| Formula | Space group | Case | measured | Functional | Remark | Result |
|---|---|---|---|---|---|---|
| NaTaO2 | R3m | - | - | DFT (PBEsol) | - | theoretical lowest direct band-gap energy E$_{dir}$ 1.927 eV |
| ordered Sn$_{0.375}$Ge$_{0.625}$Se | #8 | Cm atomic arrangement with 25% mixed pairs | - | HSE06 hybrid DFT | - | theoretical VBM–CBM gap 1.14 eV |
| Rh-Au compound RhAu$_{5}$ | #12 | - | - | r2SCAN meta-GGA | doubtful: the k-mesh, or the interpolation on it, may be too coarse | a 12.32 angstrom; lattice parameter b 2.863 angstrom; lattice parameter c 5.922 angstrom; average nearest-neighbor distance 2.822 angstrom |
| Y$_{4}$GaScN$_{6}$ (yttrium gallium scandium nitride) | #12 | - | - | evGW0@r²SCAN | - | theoretical VBM–CBM gap 1.39 eV |
| pyrite-type lead(IV) oxide | - | - | PbO2 (β, P42/mnm): optical gap 1.7 eV | r2SCAN meta-GGA | - | theoretical VBM–CBM gap 0.00 eV |
| HfTi$_{3}$Mo$_{2}$Ge$_{4}$ (hafnium titanium molybdenum germanide) | #38 | - | - | r2SCAN meta-GGA | - | V/N 16.1 Å³/atom |
| SnGe$_{5}$Se$_{5}$Te | #156 | - | - | HSE12s | - | theoretical lowest direct band-gap energy E$_{dir}$ 0.723 eV |
| CaH2Se2 | P-3m1 | on the lattice of CaH2S2 | - | HSE06+BSE | - | electron–hole binding energy of the lowest direct excitonic state 0.533 eV; refractive index at 589 nm including excitonic effects 2.307 |
| SmAgTe$_{2}$ (samarium silver telluride) | #166 | - | - | rMS-RPBEl | - | net magnetization 1.27 μ_B/atom |
| Sn4Ta4TeSe3 | I4mm | +1% biaxial strain in the (001) plane | - | r²SCAN+D3(BJ) | - | a 5.399 angstrom; lattice parameter c 19.28 angstrom; mass density 9.240 g cm⁻³; average nearest-neighbor distance 2.769 angstrom; minimum distance from Ta to its nearest neighbors 2.679 angstrom; maximum first-shell bond length around tantalum 3.243 angstrom |
| V$_{3}$PtN (vanadium platinum nitride) | #221 | - | - | BEEF-vdW | without LO-TO splitting | highest optical phonon frequency at Γ 696 cm⁻¹ |
| Sr$_{5}$O$_{4}$Se | #12 | - | - | DFT (PBEsol) | - | V/N 19.9 Å³/atom |
| post-perovskite iron sesquioxide | - | +2.4% equibiaxial strain in (010) | unstrained Fe2O3 (maghemite (γ)): saturation moment per atom 0.486 μB (0 K) | DFT-LDA | - | net magnetization 1.55 μ_B/atom |
| AlB2-type MnB2 | P6/mmm | +2.25% shear strain between [1-100] and [0001] | unstrained MnB2 (AlB2 type, P6/mmm): saturation moment per atom 0.0833 μB (bulk magnetic measurements) | HSE06 hybrid DFT | - | net magnetization 0.00 μ_B/atom |
| Cr-Fe-Ir compound CrFeIr$_{2}$ | #47 | +3% equibiaxial strain in (001) | - | HISS | - | theoretical VBM–CBM gap 0.00 eV |
| Sr$_{2}$YScAu$_{4}$Zn$_{4}$ | #12 | - | - | BLYP | - | electronic DOS in a window of about ±0.4 eV centered on the Fermi energy 0.680 states/eV per atom |
| SeTe | #12 | +2% (001) biaxial strain, out-of-plane dimension fixed | - | r²SCAN+D3(BJ) | - | average nearest-neighbor distance 2.595 angstrom; minimum distance from Te to its nearest neighbors 2.857 angstrom; maximum first-shell bond length around tellurium 3.041 angstrom |
| YScTl2Se4 | P1 | - | - | DFT (PBEsol) | doubtful | electron effective mass m* 0.80 m0 |
| LaCuAuGe2 | I-4m2 | - | - | PET-OMAD-S (machine-learned potential) | - | V/N 19.0 Å³/atom |
| C$_{5}$H$_{5}$ClIN | #11 | - | - | HSE06+D3 | - | theoretical lowest direct band-gap energy E$_{dir}$ 3.109 eV |
| FrK$_{2}$Cu$_{3}$Sb$_{2}$ (francium potassium copper antimonide) | #166 | - | - | r2SCAN meta-GGA | doubtful | electron effective mass m* 0.35 m0 |
| Al$_{7}$PAs$_{2}$Sb$_{4}$ | #160 | at a pressure of 6 GPa | - | r2SCAN meta-GGA | - | V/N 24.2 Å³/atom |
| CrGaF6 | R-3 | - | - | DFT (PBEsol) | - | theoretical VBM–CBM gap 1.71 eV |
| Co2TiSi2 | I4/mmm | - | - | r²SCAN+SOC | - | electronic DOS in a window of about ±0.2 eV centered on the Fermi energy 0.487 states/eV per atom |